Simulation summary

DD-PBE0 on HSE06 geometries gives the B_Ga–Cd_Ga center in wurtzite GaN (No. 186) (charge 0, spin 1/2, about C1 symmetry, nucleus: Ga with 4 N at 1.93 to 2.00 Å, 4.39 Å from the atom with the most spin) (remark: the isotropic part lacks core polarization) a ⁶⁹Ga isotropic hyperfine coupling of 3.91 MHz and an axial hyperfine coupling constant b of ⁶⁹Ga (with A∥ = a + 2b) of 7.16 MHz.